Within r2SCAN ΔSCF on r2SCAN+rVV10 geometries, a Zr atom (in C9H24N3Zr; bonded to 3 N, and to 2 O of the surface) of the adsorbed product of the step O-H* + Zr(NEtMe)4 → O-Zr(NEtMe)3* + HNEtMe on surface-hydroxylated m-ZrO2(-111) (4.5 OH_br/nm²) (0.75 nm⁻² coverage) (remark: its lab check passed, but had no case like this; the product may have lower forms; less sure for a transition metal in a compound) is found to have a zirconium 3d5/2 core-electron binding energy shift (ΔCEBE) from the same level in the substrate of -0.83 eV, a Zr 3d5/2 core-level shift excluding final-state screening, relative to the same line of the substrate of -0.79 eV and a Zr 3d5/2 final-state shift vs. the substrate line of -0.04 eV.